First-principles data

Within DFT-LDA, ordered In₀.₅Ga₀.₅S (R3m) (remark: doubtful: it includes the strain energy of another functional's geometry) is found to have a formation enthalpy of -0.6 eV atom⁻¹.

A Pb-on-Hf substitution (PbHf) in ordered Hf₀.₂Ti₀.₈N (R-3m) (1 in 4) was studied in r²SCAN, where its DOS near EF (about ±0.4 eV) equals 0.381 states/eV per atom.

A neutral vacant Te site (VTe) (site 1 of 4) in ordered MoS₀.₅Se₀.₅Te (Cm) (24-atom cell) was studied in rVV10, where its mean radial shift ⟨Δr⟩ of the defect's first neighbours (negative if inward) equals -0.084 Å and its largest host-atom relaxation distance equals 0.107 Å.

Within r²SCAN+rVV10, the (100) surface plane of ThHfSi₂O₈ (I-4m2) (10.3 Å film) is found to have an E_surf of 1.1 J/m².

Within GGA-PBEsol, the (100) surface of SrHBr (P4/nmm) (8.4 Å film) is found to have an E_surf of 0.5 J/m².

Within PBE+D3(BJ), the (10-10) surface plane of wurtzite CdSe (3.8 Å film) is found to have a CBM depth below vacuum of 3.6 eV. Experimentally, CdSe (wurtzite, P63mc) has an electron affinity of 4.95 eV (300 K).

Within GGA-PBE, InAuPdPt (Pmm2) is found to have a vt (polycrystal) of 1.637 km/s and a Debye temperature derived from elastic moduli of 213.1 K.

Within GGA-PBEsol, the (001) surface plane of ScBN₂ (C2/m) (9.8 Å film) is found to have a work function of 4.4 eV.

Within SevenNet-l3i5 (machine-learned potential), Zr2InC MAX phase (P63/mmc) is found to have a V/N of 19 Å³ per atom.

Within rigid-ion Morse (force field), the (001) surface of Ruddlesden-Popper Ba2SnO4 (I4/mmm) (19.9 Å film) is found to have an E_surf of 0.6 J/m².

Within WC, SnBaGe₂ (Cmcm) is found to have a computed E_gap of 0.0 eV.

A neutral vacant Al site (VAl) in ordered Sc₀.₂₅Ga₀.₅Al₀.₂₅N (P3m1) (32-atom cell) was studied in HSE (remark: doubtful), where its computed largest gap near EF equals 1.224 eV, its computed HOMO-LUMO gap equals 0.576 eV and its net magnetic moment of the simulation cell (spin only) equals 3 Bohr magnetons.

The (10-10) surface plane of SiO₂ (R32) (9.3 Å film) was studied in GGA-PBE, where its CBM depth below vacuum equals 4.1 eV. In experiments on SiO2 (amorphous), the electron affinity is 0.9 eV (300 K, approximate).

Within MEAM (force field), the (111) surface plane of Fe (Fm-3m) (3.9 Å film) is found to have an E_surf of 2.1 J/m². Experiment gives Fe (Im-3m) a mean surface energy of 2.17 J/m².

The (100) surface plane of Sr₂K₅As₃ (I4/mmm) (10.8 Å film) was studied in PBE+D3(BJ), where its ionization potential (IP) equals 1.8 eV.

Within PBE+D3, an In-on-Sn substitution (InSn) in ordered Sn₀.₅Ge₀.₅O₂ (P2₁/c) (25% In) (remark: doubtful) is found to have a net magnetic moment of the simulation cell (spin only) of 0.056 Bohr magnetons and a maximum local spin moment of 0.016 Bohr magnetons.